DFT results

Si dangling bond (backed by three C) with added OH near the interface of Al2O3 on 4H-SiC(0001), d = 0.9 Å into 4H-SiC, interface 1: Al₂O₃/Si-face 4H-SiC(0001) / HISS (remark: one site in one model; the site was built around H, so may be tight; a lower structure may be missing; the passivant also bonds to other atoms; its depth differs with its charge; not checked against measurements) / passivation reaction energy (negative if exothermic) exchanging atoms with O2 molecules and H2 molecules (Fermi level at mid-gap of 4H-SiC): -4.73 eV / passivation energy using H₂O, liberating 1/2 H₂, negative when exothermic, with E_F at gap centre of 4H-SiC: -1.97 eV
polar o-Hf₀.₅Zr₀.₅O₂ co-doped on the cation sublattice with Y (12.5%) and Mo (6.25%), no applied stress, Hf₁₃Zr₁₃Y₄Mo₂O₆₄ quasirandom supercell (one configuration), homogeneous reversal via polar-spacer layer interchange / r²SCAN+rVV10 / mean anion displacement relative to the cations: 0.508 angstrom / effective charge per anion over the polarisation reversal path: -1.96 e
SiCl₃OCH₃ + CH₃OH → SiCl₂(OCH₃)₂ + HCl (gas-phase protonolysis) / PW6B95-D3(BJ)//ωB97X-D3(BJ) (remark: the same calculation in ωB97M-V missed its lab check on activation energies) / activation enthalpy at 298 K relative to the separated reactants on the singlet surface: 57.1 kJ/mol
vacancy-compensated Ca-doped Pca2₁ Hf₀.₂₅Zr₀.₇₅O₂, Ca on 6.25% of cation sites and vacancies on 3.12% of O sites, zero external stress, random alloy modelled by one Zr₂₃Hf₇Ca₂O₆₂ SQS / PBEsol (remark: not checked against measurements) / average ion-clamped dielectric constant ε_∞: 5.27
Mn substituting for Mo at the (211) twin boundary in C11b MoSi₂, solute concentration at the boundary of 1 atom/0.85 nm² / r2SCAN (remark: not checked against measurements) / ΔW_sep per solute atom (Rice-Wang), solute at the most stable site of either fracture surface, negative for embrittlement: -0.81 eV / change in work of separation per unit area (solute at its most stable site on either fracture surface): -0.15 J m-2 / solute segregation energy to the free surface of MoSi₂, substitutional bulk reference, most favourable site on either fracture surface (negative favours segregation): -1.32 eV
slab model of the tetragonal HfO₂ (101) surface (P42/nmc, free-standing, 6 cation layers), indexed on a 3.6 × 3.6 × 5.2 Å cell, with 2 H2O taken up on each face, doped with 1 Ti for Hf per 45 Å² cell, dopants in the second cation layer at the face with the lower vacuum level before doping / LDA on r²SCAN+rVV10 geometries (remark: the same calculation in r2SCAN+rVV10 missed its lab check; the doped film is only metastable) / titanium segregation energy E_seg (zero at mid-film, negative = more stable): -0.073 eV per Ti
amorphous mixed oxide of indium, gallium and zinc in the atomic proportions 1:3:6, Zn atom (bonded to 4 O and 1 H; to 4 O without the defect; 1.75 Å from the defect) at an O vacancy with one H 4.2 Å away (charge -1; as H on metal; the missing O was bonded to 1 Ga and 3 Zn; the metals nearest to the vacant site are Zn at 1.4 Å, Zn at 1.4 Å, Zn at 1.6 Å, Zn at 3.4 Å and Zn at 3.4 Å) / HSE06 on r²SCAN geometries (remark: such values missed their lab check; a learned potential made the glass; metals trap two of the electrons, and in HSE06 such forms are almost never as stable as charge +1) / ⁶⁷Zn quadrupolar coupling constant C_Q: 9.2 MHz
SiH₂Cl₂* → SiH₂Cl* + Cl* on F-precovered, Si-terminated TaSi₂(10-12) (15.7 F/nm²), A = 1.53 nm² / harmonic transition-state theory on rev-vdW-DF2 (remark: this method missed its lab check on clean surfaces' barriers; the surface itself rearranges; the layer rearranges into a lower form than its reference; it may split as it lands; the layer has a lower arrangement that the search missed; counts from the reactant's rearranged layer; the top may be too high, as its layer is in a higher form than the reactant's; the search may have missed a lower arrangement of the layer; may include a further rebuilding of the surface) / decadic logarithm of the forward rate coefficient in s⁻¹ at 200 °C: -19.8 / decadic logarithm of the forward rate coefficient in s⁻¹ at 300 °C: -14.3 / decadic logarithm of the forward rate coefficient in s⁻¹ at 400 °C: -10.4
the reaction MoO2I2(g) + 2 N2H4(g) → Mo(s) + 2 H2(g) + I2(g) + 2 N2(g) + 2 H2O(g) / optB88-vdW//rev-vdW-DF2 (remark: this method missed its lab check, putting depositions too far uphill) / electronic energy change of the reaction, ΔE: 0.19 eV / ΔG at 200 °C with each gas at 1 bar: -2.86 eV / ΔG at 300 °C with each gas at 1 bar: -3.37 eV / ΔG at 400 °C with each gas at 1 bar: -3.88 eV
WSe₂(bottom)/MoSe₂(middle)/WSe₂(top) trilayer in AbA CaC AbA registry, registry given bottom first, anions in caps, strained to a shared lattice constant a / optB86b-vdW (remark: not checked against measurements; sensitive to the choice of valence shells) / interlayer binding energy per van der Waals gap: 24.82 meV/Å^2
the gas-phase ligand exchange SiH2(CH3)2 + BH3 → SiH3CH3 + BH2CH3 / PW6B95-D3(BJ)//ωB97X-D3(BJ) (remark: not checked against measurements) / activation enthalpy at 298 K relative to the separated reactants on the singlet surface: 39.1 kJ/mol
Sn/WC(0001) (W-terminated, clean), single adatom / transition-state theory on RPBE with r²SCAN+rVV10's prefactor (remark: the same calculation in r2SCAN+rVV10 missed its lab check on barriers) / rate constant k_hop(25 °C) per path, easiest direction: 3.3e+08 s⁻¹ / rate constant k_hop(100 °C) per path, easiest direction: 1.7e+09 s⁻¹ / rate constant k_hop(250 °C) per path, easiest direction: 1.1e+10 s⁻¹ / rate constant k_hop(400 °C) per path, easiest direction: 3.1e+10 s⁻¹
hydrolytic cleavage of the silicon–oxygen bond of the low-k organosilicate model compound Si(CH₃)(OH)₂-OSiH₃ by H₃O⁺ in aqueous acid, etchant 1 mol dm⁻³, 1 additional explicit solvent water, associative mechanism / B3LYP-D4/C-PCM (remark: this method missed its lab check; with so few waters the barrier may be far off) / increase in Gibbs energy at 25 °C across the pair of points setting the barrier in ωB97M-V: 89.6 kJ/mol
outward hopping of atomic O at the Pt(111) facet, surface coverage of 4.2 O atoms per nm², 2 per supercell, most weakly adsorbed atom going from its most favorable site no deeper than 2.15 Å to its most favorable surface site, the rest left on the surface / r²SCAN+rVV10 + harmonic transition-state theory on rescaled rev-vdW-DF2 geometries and vibrations (remark: not checked against measurements) / log₁₀ rate constant (s⁻¹) at 200 °C: 10.7 / log₁₀ rate constant (s⁻¹) at 300 °C: 11.1 / log₁₀ rate constant (s⁻¹) at 400 °C: 11.4
beta-Si₃N₄, complex formed by a missing N atom and interstitial H, N site surrounded by 3 Si atoms averaging 1.74 Å away, m_tot(q = 0) = 0 μB, m_tot(q = -1) = 1 μB, q = 0 not in its ground-state configuration / HISS (remark: one charge is never the lowest (negative U); one vibration describes it poorly; such barriers missed their lab check, and real ones can be far lower) / ΔE_b for e⁻ capture (Marcus), initial charge state 0: 0.05 eV / activation barrier for capture of a hole at charge -1, Marcus model: 1.50 eV
SiO₂ on the polar planes of GaN, N atom (bonded to 1 Si at 1.68 Å and 3 Ga at 1.98 to 2.04 Å; bonded to the added Si; 1.5 Å into the GaN from the interface at the Ga face (0001) of GaN) at a Ga dangling bond (backed by three N) with Si in place of the Ga (charge +2; 1.3 Å into the GaN from the interface at the Ga face (0001) of GaN) in a stack / HSE06 ΔSCF (remark: atoms' shifts narrowly missed their lab check; one small model of the interface) / N 1s chemical shift relative to the same atom in the absence of the defect: 2.07 eV
VSi2 (P6222), free-standing 1.05 nm thick (0001) film, 5 atomic layers / r2SCAN (remark: magnetic here, unlike the bulk, perhaps spuriously) / optimized spacing between layers 1 and 2, counted from the top surface: 2.125 angstrom / optimized spacing between layers 2 and 3, counted from the top surface: 2.114 angstrom / optimized spacing between layers 3 and 4, counted from the top surface: 2.114 angstrom
diamond (C), Zr substitutional, charge -1, spin 1/2, about D2d symmetry, nucleus: C with 4 C at 1.53 to 1.57 Å, 2.96 Å from the atom with the most spin, mean of 8 alike / r²SCAN on HSE06 geometries (remark: in a test radical the isotropic part was over 25% off the all-electron value) / isotropic ¹³C hyperfine coupling constant: 9.13 MHz / axial component b of the carbon-13 hyperfine tensor (A∥ = a + 2b): 0.36 MHz
amorphous gallium-zinc oxide (1:1 Ga:Zn), Zn atom (bonded to 4 O; 3.99 Å from the defect) at an O vacancy (charge 0; the missing O was bonded to 2 Ga and 1 Zn; nearest metals Ga at 1.5 Å, Ga at 1.7 Å, Zn at 2.5 Å, Ga at 3.5 Å and Ga at 3.8 Å) / r2SCAN (remark: not checked against measurements; a learned potential made the glass; with the core hole its sign may differ) / initial-state Zn 1s core-level binding energy shift relative to the Zn average in the defect-free film: 0.10 eV / initial-state Zn 1s core-level shift (CLS) from the same atom's binding energy in the pristine structure: 0.12 eV
Si GB diffusion in fcc Al (along the Σ3(111)[1-10] STGB) / r2SCAN (remark: this method missed its lab check) / solute segregation energy from the preferred site in bulk aluminum (negative for binding): -0.03 eV
hexagonal La₂O₃ (P-3m1, #164), C atom occupying an O lattice site, charge 0, spin 1, on the O site with 6 La at a mean 2.73 Å, about C2h symmetry, nucleus: La with 6 O at 2.34 to 2.74 Å and 1 C at 2.80 Å, 2.8 Å from the atom with the most spin, mean of 2 alike / DD-PBE0 on HSE06 geometries (remark: the isotropic part lacks core polarization) / isotropic hyperfine constant a_iso of ¹³⁹La: 10.9 MHz / anisotropic ¹³⁹La hyperfine coupling constant b (A∥ = a + 2b): 7.45 MHz
orthorhombic HfO₂ (Pca2₁, #29), Si atom occupying a Hf lattice site, spin-polarized, total moment 1 μB at charge state +1 and 0 μB at charge state 0 / DD-r²SCAN (remark: such values missed their lab check) / vertical transition energy for radiative electron capture, initial charge state +1: 3.66 eV / vertical photoionisation energy for hole release from charge state +1: 3.21 eV
amorphous mixed oxide of indium, gallium and zinc in the atomic proportions 2:1:2, O atom (bonded to 1 In, 1 Ga and 2 Zn; 3.06 Å from the defect) at interstitial H (charge -1; as H on metal; nearest metals Zn at 1.7 Å, Ga at 2.0 Å, Zn at 2.0 Å, Ga at 3.1 Å and Zn at 3.2 Å) / HSE06 on r²SCAN geometries (remark: such values missed their lab check; a learned potential made the glass; usually not the lowest form at this charge) / C_Q(¹⁷O): 2.63 MHz
amorphous indium-gallium oxide (1:5 In:Ga), Ga atom (neighbours O at 1.87, 1.89, 1.96, 1.97 and 2.03 Å; nearest metal Ga at 2.97 Å; 3.92 Å from the defect) at an O vacancy (charge +2; the missing O was bonded to 3 Ga; nearest metals Ga at 2.1 Å, Ga at 2.4 Å, Ga at 3.0 Å, Ga at 3.1 Å and Ga at 3.6 Å) / LAK ΔSCF on r²SCAN geometries (remark: not checked against measurements; a learned potential made the glass; includes a lasting rearrangement of the glass; without the cell's charged background, about 0.2 eV higher per unit of positive charge) / Ga 2p core-level shift (CLS) from the mean Ga binding energy in the pristine film: -0.36 eV
trigonal W₂C (P-31m, #162), vacancy-assisted Ta migration, W-site substitutional–vacancy pair, vacancy also on the W site / PBEsol on r²SCAN geometries (remark: the same calculation in r2SCAN missed its lab check) / Q at fixed vacancy concentration: 3.09 eV
HF-induced Ge–N bond rupture in the oxidized germanium nitride surface model GeF₃-NHGe(OH)₃ under aqueous conditions, 1 M etchant, 3 more waters treated explicitly, associative channel / ωB97M-V/SMD//B3LYP-D4 (remark: this method missed its lab check) / ΔG for forming the fourth intermediate, an adduct, from the isolated reactants at 25 °C: -63.6 kJ/mol / free energy of TS5 (Ge-N bond breaking) at 25 °C with respect to the separated reactants: -21.1 kJ/mol / free energy of the product complex with respect to the isolated reactants at 25 °C: -65.8 kJ/mol
the reaction cyclo[CCH2CHCHCHCHCH2CH]* → cyclo[CCCH2CHCHCHCHCH2]* + H* on Al/Cu-terminated θ-CuAl2(101) / rev-vdW-DF2 (remark: this method missed its lab check; the surface itself rearranges) / activation barrier relative to the adsorbed reactant: 1.43 eV
hexagonal AlN (P6₃mc, #186), substitutional Sc on the Al site at a pure-screw threading dislocation (b = c), [0001] Burgers vector, [0001] line, energetically preferred core among those found, defect–defect distance along the line 10.0 Å / HSE06 on r²SCAN geometries (remark: the same calculation in r2SCAN missed its lab check in Si) / binding energy to the dislocation in charge state 0 (positive = attractive): 2.48 eV
cubic CdTe, F atom occupying a Te lattice site, charge -1, C2v symmetry, local vibrational mode: the highest of 2, an asymmetric Cd-F-Cd stretch / HSE06 at r²SCAN's lattice / vibrational wavenumber in the harmonic approximation using a cell with 64 sites and a single k point: 336 1/cm
wurtzite BeO (P63mc), interstitial Cr / r2SCAN (remark: a lower state may be missing) / number of singly occupied orbitals in the +4 charge state: 2 / number of singly occupied orbitals in the +3 charge state: 3 / number of singly occupied orbitals in the +2 charge state: 2 / number of singly occupied orbitals in the +1 charge state: 1 / number of singly occupied orbitals in the -2 charge state: 2 / number of singly occupied orbitals in the -3 charge state: 3
SiI₃OCH₃ + HI → SiI₄ + CH₃OH (gas-phase protonolysis) / ωB97M-V//ωB97X-D3(BJ) / ΔH_rxn at 298 K: 43.7 kJ/mol / Gibbs free energy of reaction at 100 °C and 1 bar: 45.1 kJ/mol / Gibbs free energy of reaction at 200 °C and 1 bar: 45.7 kJ/mol / Gibbs free energy of reaction at 300 °C and 1 bar: 46.4 kJ/mol / Gibbs free energy of reaction at 400 °C and 1 bar: 47.3 kJ/mol
Si-N bond breaking by H2O (NH₃-assisted, aqueous, Si3N4 cluster model Si(NH₂)(OH)₂-NH₂), 1 M etchant, 3 more waters treated explicitly, associative channel / ωB97M-V/C-PCM//B3LYP-D4 (remark: this method missed its lab check) / reactant-complex free energy at 25 °C, referenced to the free reactants: 27.5 kJ/mol / Gibbs energy of activation for TS1 measured from the separated reactants (Si-O formation and H transfer, 25 °C): 57.8 kJ/mol / relative free energy ΔG of the adduct IM1 at 25 °C (separated reactants taken as zero): 30.4 kJ/mol / ΔG(IM2) relative to isolated reactants (adduct, T = 25 °C): 6.1 kJ/mol / relative Gibbs energy of TS3 (Si-N scission, 25 °C, separated reactants = 0): 12.0 kJ/mol / free energy of the product complex with respect to the isolated reactants at 25 °C: -38.6 kJ/mol